First-principles data

| crystal | case | method | remark | result |
|---|---|---|---|---|
| monolayer SnSe supported on Ca2N | - | r2SCAN+rVV10 with HSE06 band edges | the sheet didn't stay whole; this method failed a lab check: a barrier's change between two contacts, against spectra | electron barrier 0.636 eV; hole barrier 0.909 eV |
| VSn2/c-BN (001) interface | - | r2SCAN with HSE06 band edges | this method failed its lab check | electron barrier 2.81 eV; hole barrier 2.97 eV |
| Zn (0001)/CaWO4 (001) (scheelite structure) stack | - | r2SCAN+rVV10 with HSE06 band edges | - | electron barrier 1.06 eV |
| P63/mcm Ti5Si3(10-10) on R-3c GaF3(01-12) | - | r2SCAN+rVV10 with HSE06 band edges | this method failed a lab check: a barrier's change between two metals on one substrate | electron barrier 0.88 eV; hole barrier 6.89 eV |
| amorphous Nb0.9Zr0.1O2.45 on 4H-SiC | - | r2SCAN with hybrid band edges | a learned potential made the glass; this method failed a lab check: barrier for electrons | electron barrier -0.155 eV |
| NiZn on GaAs(001) | - | r2SCAN with HSE06 band edges | this method failed its lab check | electron barrier 0.65 eV; hole barrier 0.57 eV |
| ThNi2 (10-11)/Cu2CdSiSe4 (010) Schottky contact | - | r2SCAN+rVV10 with HSE06 band edges | this method failed a lab check: a barrier's change between two metals on one substrate | electron barrier 0.39 eV; hole barrier 1.18 eV |
| NbC on AlGaN2(000-1) | - | r2SCAN with HSE06 band edges | this method failed its lab check | electron barrier 1.88 eV; hole barrier 2.30 eV |
| Sn_Ga substitutional defect at the interface between Au(001) and GaAs(001) | areal density 1.56 × 10¹⁴ cm⁻² | HSE06 | a lone dopant may differ; an idealized interface; the same calculation in r2SCAN failed its lab check on Si and Ge | electron barrier 0.68 eV; hole barrier 0.67 eV |
| P63/mmc Ho(0001) on F-43m ZrCoBi(110) | - | r2SCAN+rVV10 with HSE06 band edges | this method failed a lab check: a barrier's change between two metals on one substrate; 4f levels left out | electron barrier 0.45 eV; hole barrier 0.84 eV |
| amorphous P0.7Al0.3O1.89N0.21/GaN | - | r2SCAN with hybrid band edges | a learned potential made the glass; this method failed a lab check: barrier for electrons | electron barrier 4.44 eV |
| HfSi/Si (001) interface, with C segregated at the interface | - | r2SCAN with HSE06 band edges | this method failed its lab check | electron barrier 0.49 eV; hole barrier 0.63 eV |
| P63/mmc Co(0001) on Fm-3m SrCl2(111) | - | r2SCAN+rVV10 with HSE06 band edges | this method failed a lab check: a barrier's change between two metals on one substrate | electron barrier 2.54 eV; hole barrier 4.11 eV |
| MgAg/c-BN (001) interface | - | r2SCAN with HSE06 band edges | this method failed its lab check | electron barrier 2.94 eV; hole barrier 2.84 eV |
| Pt3Si (10-1)/Sm2O2S (01-11) Schottky contact | - | r2SCAN+rVV10 with HSE06 band edges | this method failed a lab check: a barrier's change between two metals on one substrate; 4f levels left out | electron barrier 2.00 eV; hole barrier 1.93 eV |
| HfB2 on ZnO(000-1) | - | r2SCAN with HSE06 band edges | this method failed its lab check | electron barrier 1.35 eV; hole barrier 1.15 eV |
| Cmcm ZrSi(010) on Cmce BaB2Se6(001) | - | r2SCAN+rVV10 with HSE06 band edges | this method failed a lab check: a barrier's change between two metals on one substrate | electron barrier 0.86 eV; hole barrier 1.73 eV |
| TiSi/Si (001) interface, with Zr segregated at the interface | - | r2SCAN with HSE06 band edges | this method failed its lab check | electron barrier 0.48 eV; hole barrier 0.64 eV |
| Sn/O-terminated diamond (001) interface | - | r2SCAN with HSE06 band edges | this method failed its lab check | electron barrier 3.93 eV; hole barrier 1.37 eV |
| Sc2Pt/SiGe (110) interface | - | r2SCAN with HSE06 band edges | this method failed its lab check | electron barrier 0.53 eV; hole barrier 0.51 eV |
| ZrS (001)/SrGa4O7 (110) Schottky contact | - | r2SCAN+rVV10 with HSE06 band edges | this method failed a lab check: a barrier's change between two metals on one substrate | electron barrier 0.38 eV; hole barrier 3.99 eV |
| Ta2C (01-11)/CuInSe2 (103) Schottky contact | - | r2SCAN+rVV10 with HSE06 band edges | this method failed a lab check: a barrier's change between two metals on one substrate | electron barrier -0.06 eV; hole barrier 0.80 eV |
| Er3Si5(11-21)/Si(001) interface with interstitial O | areal density 1.69 × 10¹⁴ cm⁻² | r2SCAN | an idealized interface; this method failed its lab check | electron barrier 0.31 eV; hole barrier 0.47 eV |
| TiIr/AlGaN2 (10-10) interface | - | r2SCAN with HSE06 band edges | this method failed its lab check | electron barrier 1.16 eV; hole barrier 3.02 eV |